DFT results

| crystal | symmetry | system | method | remark | result |
|---|---|---|---|---|---|
| Ta3Ti2C5 | R-3m | neutral Ta vacancy (site 2 of 2), 40-atom cell, from the pure elements | r²SCAN+SOC | doubtful: it includes the strain energy of another functional's geometry | formation enthalpy 4.0 eV |
| MgRb2Cl2I2 | #139 | (100) surface plane, 7.6 Å thin film | DFT (PBEsol) | - | VBM depth below vacuum 5.2 eV |
| Ag2PtY | #139 | neutral Ag vacancy, 36-atom supercell, referenced to the pure elements | DFT (r2SCAN) | - | formation enthalpy 0.8 eV |
| Ti2WNi | Cmmm | - | hybrid DFT (HSE06) | doubtful: the cells may be in different spin or electronic states, so their differences needn't come from the stated change | cell volume per atom 15 A^3/atom |